Computed values

dissociation of adsorbed CH₃N(CH₃)NH to adsorbed N(CH₃)₂ and NH on N-terminated ε-TaN(10-11); harmonic transition-state theory on rev-vdW-DF2 (remark: this method missed its lab check on barriers); log10 of the forward rate constant in s⁻¹ (200 °C) 11.3; log10 of the forward rate constant in s⁻¹ (300 °C) 11.8; log10 of the forward rate constant in s⁻¹ (400 °C) 12.1; log10 of the backward rate constant in s⁻¹ (300 °C, per site at unit coverages) -11.5
RuCl₃ on CsCl-type RuSi(110) terminated by both Ru and Si; RPBE//rev-vdW-DF2 (remark: the same calculation in rev-vdW-DF2 missed its lab check on binding energies); harmonic free energy of adsorption at 10 Pa (200 °C) -1.24 eV; harmonic free energy of adsorption at 10 Pa (300 °C) -0.93 eV; harmonic free energy of adsorption at 10 Pa (400 °C) -0.63 eV
Ga (Cmce), r2SCAN-relaxed structure, a < c < b; HSE06 + Boltzmann transport with a constant mean free path (remark: the same calculation in r2SCAN missed its lab check; so anisotropic that a polycrystal's value can lie far from the mean); apparent carrier density from the size of the mean Hall coefficient at 295 K 3.64 ×10²² cm⁻³; Hall mobility at 295 K per nm of mean free path 0.880 cm²/(V s)
hydroxylated α-Al₂O₃(0001) (15.3 bridging OH/nm²), C atom (in C7H9Ru; bonded to H, 2 C and Ru; one of 4 alike) of the adsorbed product of the step O-H* + Ru(EtCp)2 → O-Ru(EtCp)* + EtCpH, surface coverage 0.73 nm⁻²; PBEsol ΔSCF on r2SCAN+rVV10 geometries (remark: its lab check passed, but had no case like this; the product may have lower forms); core-level C 1s binding energy (from the vacuum level of the adsorbate-free surface, calibrated to one measured line) 288.50 eV
CaLiSi₂ (Pnma), r2SCAN cell and atomic positions, with c > a > b; LAK; ballistic conductance per area (across the (111) plane) 0.344 ×10¹⁵ S/m²
V_O–H complex near the a-Al₂O₃/a-SiO₂ interface, within non-crystalline Al₂O₃, 0.6 Å from interface no. 1; HSE06 (remark: one site in one model; one charge is only metastable; the glass itself may hold the carrier; includes a wider rearrangement of the stack; this method missed its lab check); transition level above valence band of amorphous Al2O3 (+1/0) 5.87 eV
[Ni(C₃H₃O₄)(H₂O)₄]⁺(aq), octahedral, triplet, ligand bound by 2 carboxyl O, protonated at carboxyl O; ligand, in any protonation state: malonate; ωB97M-V/SMD//B3LYP-D4 with no outer waters; lowest Wiberg bond order from Ni to the ligand's carboxyl O 0.16; highest Wiberg bond order from Ni to the ligand's carboxyl O 0.21; lowest Wiberg bond order from Ni to water 0.15; highest Wiberg bond order from Ni to water 0.16
adsorbate-free TiN(100) versus a-Si₃N₄ with coverages of 4.3 NH₂ nm⁻² and 4.3 NH nm⁻², initial uptake of tricarbonyl(2,3-dimethylbutadiene)ruthenium after the inhibitor butanal (100 Pa; a layer with a one-molecule gap in each cell wherever it stays), precursor partial pressure 10 Pa; transition-state theory on optB88-vdW//r2SCAN+rVV10 (no better than guessing on published processes) (remark: r2SCAN+rVV10 missed its lab check on sticking probabilities; first steps on ideal surfaces, not a film's selectivity; one patch of a glass that a learned potential made; the limits are for a further step that takes 1 s or no time; the slab has a lower form; this approach missed its lab check on selectivity; uptake on TiN(100) is rough); lower limit of log10 of the uptake rate on TiN(100) over that on Si3N4 (150 °C) -19.2; lower limit of log10 of the uptake rate on TiN(100) over that on Si3N4 (250 °C) -18.6; lower limit of log10 of the uptake rate on TiN(100) over that on Si3N4 (350 °C) -18.2; upper limit of log10 of the uptake rate on TiN(100) over that on Si3N4 (150 °C) -9.6; upper limit of log10 of the uptake rate on TiN(100) over that on Si3N4 (250 °C) -8.2; upper limit of log10 of the uptake rate on TiN(100) over that on Si3N4 (350 °C) -7.3
m-HfO₂, B(Hf) center, charge +1, spin 1, about C1 symmetry, nucleus: O with 3 Hf at 2.21 to 2.28 Å and 2 O at 2.51 to 2.53 Å, with the most spin; HSE06 (remark: a lower, rearranged state exists); net p spin on the atom (in its PAW sphere) 0.676 electrons
amorphous SiO₂ surface with an OH density of 4.1 nm⁻², inhibitor layer of aniline (bound by aniline + OH* → C6H6N* + H2O), supercell area of 1.45 nm²; rev-vdW-DF2//r2SCAN+rVV10 (remark: r2SCAN+rVV10 missed its lab check on layers' densities and losses; one patch of a glass that a learned potential made; the full layer is unfavourable at 200 °C and 100 Pa; the slab has a lower form; this layer may not form); reaction energy per added molecule (from 2.8 to 3.4 per nm²) 0.29 eV; reaction energy per added molecule (from 3.4 to 4.1 per nm²) 0.76 eV
clean rutile TiO₂(110) surface, ligand transfer O* + Hacac → O-H* + acac*, which hands acac to a top Ti atom (originally bonded to 5 O), cell area 1.15 nm²; r2SCAN+rVV10 (remark: sensitive to the slab's thickness); length of the new O-Ti bond in the product 1.94 Å; length of the new H-O bond in the product 0.97 Å
the gas-phase dissociative electron attachment e⁻ + LaCl2(OMe) → LaCl(OMe) + Cl⁻; PBE0-D3(BJ)//ωB97X-D3(BJ) (remark: not checked against measurements); thermochemical threshold energy at 0 K 1.71 eV